{"compound": "rock-salt GaTe", "space_group": "Fm-3m", "system": "+1.5% uniaxial strain along [001], other dimensions held", "method": "r2SCAN meta-GGA", "mean distance to the nearest neighbour [Å]": 2.930, "shortest distance from Te to its first shell of neighbours [Å]": 2.930, "longest distance from Te to its first shell of neighbours [Å]": 2.974}
{"compound": "Cu1 In2 Sb1 Se2", "space_group": "I-4m2", "system": "using the CuIn2AsSe2 cell parameters", "method": "r2SCAN meta-GGA", "mean distance to the nearest neighbour [Å]": 2.516, "mean distance from the Sb site to its 4 nearest neighbours [Å]": 2.717}